Calculated properties

an interstitial O2 molecule in amorphous InGaZnO4 (cooled at 270 K/ps), at a site beside a void where it rests at charge 0 as a triplet O2 molecule, with O bonded to no metal, and O bonded to no metal by HISS (remark: a learned potential made the glass; not checked against measurements, and a related check on crystals missed; one site in one model; includes a lasting rearrangement of the glass) => effective correlation energy U 0.38 eV